Calculated properties

With r2SCAN meta-GGA, we obtain for VBi2NaO6 (P2_1) an E_f of -1.93 eV per atom. With r2SCAN+rVV10, we obtain for Li3K3P2 (R-3m) an E_f of -0.55 eV per atom.